Bi atom inserted into amorphous Ni60Nb40, relaxed from the largest voids, site-averaged by PBEsol on r2SCAN geometries (remark: the same calculation in r2SCAN missed its lab check; a learned potential made the glass; some hops end in hardly any well; single hops understate the barrier to diffusion) => minimum single-hop barrier 1.56 eV
In atom inserted into amorphous Ru72B28, relaxed from the largest voids, site-averaged by PBEsol on r2SCAN geometries (remark: the same calculation in r2SCAN missed its lab check; a learned potential made the glass; other atoms move most in some hops; single hops understate the barrier to diffusion) => minimum single-hop barrier 2.33 eV
an extra Li atom in amorphous Ti38B25N37, relaxed from the largest voids, mean over sites by RPBE on r2SCAN geometries (remark: the same calculation in r2SCAN missed its lab check; a learned potential made the glass; other atoms move most in some hops; single hops understate the barrier to diffusion) => minimum single-hop barrier 1.10 eV, saddle-point solution energy of the lowest-barrier hop vs. bulk Li 0.41 eV
Zn atom inserted into amorphous Ru37Ta37N26, relaxed from the largest voids, site-averaged by RPBE on r2SCAN geometries (remark: the same calculation in r2SCAN missed its lab check; a learned potential made the glass; single hops understate the barrier to diffusion) => minimum single-hop barrier 0.96 eV, saddle-point solution energy of the lowest-barrier hop vs. bulk Zn 2.13 eV
P atom inserted into amorphous Ru50Ti50, relaxed from the largest voids, site-averaged by r²SCAN (remark: this method missed its lab check; a learned potential made the glass; the glass settled further at some sites; single hops understate the barrier to diffusion) => minimum single-hop barrier 0.99 eV
In atom inserted into amorphous Ta4N, relaxed from the largest voids, site-averaged by PBEsol on r2SCAN geometries (remark: the same calculation in r2SCAN missed its lab check; a learned potential made the glass; single hops understate the barrier to diffusion) => minimum single-hop barrier 2.04 eV, saddle-point solution energy of the lowest-barrier hop vs. bulk In 2.65 eV
an extra Be atom in amorphous Cu50Ta50, relaxed from the largest voids, mean over sites by PBEsol on r2SCAN geometries (remark: the same calculation in r2SCAN missed its lab check; a learned potential made the glass; single hops understate the barrier to diffusion) => minimum single-hop barrier 0.70 eV
Li atom inserted into amorphous Ru80P20, relaxed from the largest voids, site-averaged by RPBE on r2SCAN geometries (remark: the same calculation in r2SCAN missed its lab check; a learned potential made the glass; single hops understate the barrier to diffusion) => minimum single-hop barrier 1.17 eV